Computed values

At the r2SCAN level, 1T-Nb2CS2 shows a ħω_max of 74 meV. At the HSE06 + spin-orbit coupling level, n-type carriers in PtGeS (No. 29) shows a maximum S²σ/τ at 600 K for abs(S) ≥ 100 μV/K of 24 ×10¹⁰ W/(m K² s). According to r2SCAN, YZn12 (No. 139) has a resistivity temperature coefficient α at 300 K of 0.35 % per K, an electrical resistivity at 77 K of 1.9 μΩ-cm, a resistivity of a 8 nm nanowire along the most favorable of the three axes at 300 K of 15 μΩ-cm, a current-weighted average electron MFP ⟨ℓ⟩ at 300 K of 17 nm, a Drude relaxation time at 300 K of 14 fs and an electronic thermal conductivity κe at 300 K estimated using the Wiedemann-Franz law of 73 W/(m·K). According to r2SCAN, orthorhombic Cs2MoO4 has a hole polaron coupling constant (Froehlich alpha) of 22.2 and a mean energy of the longitudinal polar phonons of 23 meV. According to r2SCAN, MgSiAsP (Cc) has a binding energy Eb of the Frohlich hole polaron of 14 meV and a Fröhlich polaron binding energy Ep (electron) of 13 meV. At the PBEsol + spin-orbit coupling level, TaIrGa (No. 189) shows a ΔSC of 0.11 meV, a relative variation of the superconducting energy gap Δ of 85 %, a London magnetic penetration depth of 75 nm, a coherence length in the superconducting state of 510 nm, an electronic specific heat coefficient γ including electron-phonon enhancement of 3.9 mJ/(K² mol of formula units) and a density of states at the Fermi level for both spins of 0.38 per eV per atom. At the HSE06 + spin-orbit coupling level, n-type carriers in Ca2SiS4 (No. 62) shows a thermopower S with 1e+18 carriers/cm³ at 300 K of -571 uV/K, a thermopower S with 1e+19 carriers/cm³ at 300 K of -373 uV/K, a thermopower S with 1e+20 carriers/cm³ at 300 K of -179 uV/K and a thermopower S with 1e+21 carriers/cm³ at 300 K of -37 uV/K. According to r²SCAN + spin-orbit coupling, holes in GaAl2P3 (No. 9) has a thermopower S with 1e+18 carriers/cm³ at 900 K of 718 uV/K, a thermopower S with 1e+19 carriers/cm³ at 900 K of 520 uV/K, a thermopower S with 1e+20 carriers/cm³ at 900 K of 323 uV/K and a thermopower S with 1e+21 carriers/cm³ at 900 K of 141 uV/K. At the r2SCAN level, Li2SO4·H2O (No. 4) shows a one-dimensional r.m.s. amplitude of vibration of lithium atoms at 0 K of 0.084 Å, a one-dimensional r.m.s. amplitude of vibration of hydrogen atoms at 0 K of 0.156 Å, a one-dimensional r.m.s. amplitude of vibration of sulfur atoms at 0 K of 0.046 Å and a one-dimensional r.m.s. amplitude of vibration of oxygen atoms at 0 K of 0.070 Å. At the r²SCAN+rVV10 level, ScSbTe3 (No. 62) (at 300 K) shows a cubic anharmonic force as a percentage of the harmonic force at classical thermal displacements of 21, a percentage share of four-phonon interactions in the scattering of heat-conducting phonons of 14 and a 100 × κC/(κP + κC) of 6. At the r²SCAN + spin-orbit coupling level, holes in Zn2Ge2AsP3 (No. 5) shows a thermopower S with 1e+18 carriers/cm³ at 300 K of 439 uV/K, a thermopower S with 1e+19 carriers/cm³ at 300 K of 261 uV/K, a thermopower S with 1e+20 carriers/cm³ at 300 K of 129 uV/K and a thermopower S with 1e+21 carriers/cm³ at 300 K of 41 uV/K. At the r2SCAN level, K2HfF6 (No. 15) shows a one-dimensional r.m.s. amplitude of vibration of potassium atoms at 0 K of 0.060 Å, a one-dimensional r.m.s. amplitude of vibration of hafnium atoms at 0 K of 0.031 Å and a one-dimensional r.m.s. amplitude of vibration of fluorine atoms at 0 K of 0.065 Å.